Within LAK on r²SCAN geometries, a Ga atom (bonded to 4 O at 1.79 to 1.89 Å) in low-density non-crystalline InGaZnO4 (mass density 5.53 g/cm³) (defect-free quenched configuration #5) (remark: such values missed their lab check; a learned potential made the glass) is found to have a quadrupole coupling C_Q of ⁷¹Ga of -17.8 MHz.
A Ga atom (bonded to 5 O at 1.86 to 1.97 Å) in amorphous Ga-Zn mixed oxide with a molar Ga-to-Zn ratio of 1:1 (defect-free quenched configuration #1) was studied in r2SCAN (remark: such values missed their lab check; a learned potential made the glass), where its quadrupole coupling C_Q of ⁷¹Ga equals 13.4 MHz and its field-gradient asymmetry η equals 0.49.
A Ga atom (bonded to 4 O; 3.88 Å from the defect) at an O vacancy (charge +2; the missing O was bonded to 1 In, 1 Ga and 2 Zn; nearest metals Zn at 1.7 Å, In at 2.3 Å, Ga at 2.5 Å, Zn at 3.1 Å and Zn at 3.3 Å) in amorphous In-Ga-Zn-O (In:Ga:Zn = 1:1:2) was studied in HSE06 on r²SCAN geometries (remark: such values missed their lab check; a learned potential made the glass; includes a lasting rearrangement of the glass), where its quadrupole coupling C_Q of ⁷¹Ga equals -12.1 MHz.
A Ga atom (neighbours O at 1.81, 1.86, 1.91 and 1.92 Å; nearest metal Ga at 2.78 Å; 2.18 Å from the defect) at an O vacancy (charge +2; the missing O was bonded to 3 Ga; nearest metals Ga at 2.2 Å, Ga at 2.2 Å, Ga at 2.8 Å, Ga at 3.3 Å and Zn at 3.4 Å) in amorphous Ga-Zn oxide (Ga:Zn = 2:1) was studied in r2SCAN (remark: such values missed their lab check; a learned potential made the glass; includes a lasting rearrangement of the glass), where its quadrupole coupling C_Q of ⁷¹Ga equals 38.3 MHz and its field-gradient asymmetry η equals 0.47.
A Ga atom (bonded to 5 O; 3.70 Å from the defect) at an O vacancy holding one H (charge +1; as H on metal; the missing O was bonded to 2 In and 1 Ga; nearest metals Ga at 1.9 Å, In at 2.2 Å, In at 2.4 Å, Ga at 3.0 Å and Ga at 3.4 Å) in amorphous In-Ga oxide (In:Ga = 1:2) was studied in r2SCAN (remark: such values missed their lab check; a learned potential made the glass), where its quadrupole coupling C_Q of ⁷¹Ga equals 25.7 MHz and its field-gradient asymmetry η equals 0.06.
A Ga atom (bonded to 4 O at 1.82 to 1.95 Å) in amorphous In-Ga mixed oxide with a molar In-to-Ga ratio of 2:1 (defect-free quenched configuration #2) was studied in r²SCAN with semicore states (remark: such values missed their lab check; a learned potential made the glass), where its quadrupole coupling C_Q of ⁷¹Ga equals 27.0 MHz.
Within LAK on r²SCAN geometries, a Ga atom (bonded to 5 O; to 4 O without the defect; 2.97 Å from the defect) at interstitial H (charge -1; as a hydroxyl; nearest metals Ga at 2.5 Å, Ga at 2.5 Å, Ga at 2.8 Å, Ga at 3.0 Å and Ga at 3.0 Å) in amorphous Ga2O3 (remark: such values missed their lab check; a learned potential made the glass; metals trap two of the electrons, and in HSE06 such forms are almost never as stable as charge +1; includes a lasting rearrangement of the glass; the sign means little, as η is near 1) is found to have a quadrupole coupling C_Q of ⁷¹Ga of -18.1 MHz.
Within LAK on r²SCAN geometries, a Ga atom (bonded to 6 O; 3.86 Å from the defect) at interstitial H (charge -1; as H on metal; nearest metals Zn at 1.6 Å, In at 1.9 Å, Ga at 2.8 Å, In at 2.9 Å and In at 2.9 Å) in amorphous In-Ga-Zn-O (In:Ga:Zn = 1:2:1) (remark: such values missed their lab check; a learned potential made the glass; usually not the lowest form at this charge) is found to have a quadrupole coupling C_Q of ⁷¹Ga of 13.5 MHz.